Simulation summary

According to ωB97M-V/SMD//B3LYP-D4, H₃O⁺-mediated Si–Ge bond hydrolysis in SiH₃–GeH₃ (SiGe cluster model) in aqueous solution (3 more waters included explicitly, 1 mol dm⁻³ etchant, proceeds directly with no adduct) (remark: this method missed its lab check; probably too high, as the hydronium must stay beside the bond) has an electronic energy of the reactant complex relative to the separated reactants of -19.8 kJ/mol, an electronic energy of the transition state relative to the separated reactants (Si-O forms, Si-Ge breaks and 2 H transfers) of 108.0 kJ/mol and an electronic energy of the product complex relative to the separated reactants of -65.2 kJ/mol.
At the ωB97M-V/SMD//B3LYP-D4 level, the reaction SiF₃-OHf(OH)₃ + HF₂⁻ (aqueous Si–O cleavage, Hf silicate cluster model) (3 additional explicit water molecules, 1 M etchant, associative mechanism) (remark: this method missed its lab check; includes the metal's uptake of water; the metal may hold too few waters; forms with a further bridge, which can be much lower, were left out) shows an electronic energy of the reactant complex relative to the separated reactants of -133.6 kJ/mol, an electronic energy of the first transition state relative to the separated reactants (Si-F forms) of -125.4 kJ/mol, an electronic energy of the first intermediate relative to the separated reactants (adduct) of -165.1 kJ/mol, an electronic energy of the second transition state relative to the separated reactants (Si-F forms and H transfer) of -115.8 kJ/mol, an electronic energy of the second intermediate relative to the separated reactants (adduct) of -166.3 kJ/mol and an electronic energy of the third transition state relative to the separated reactants (2 H transfers) of -131.7 kJ/mol.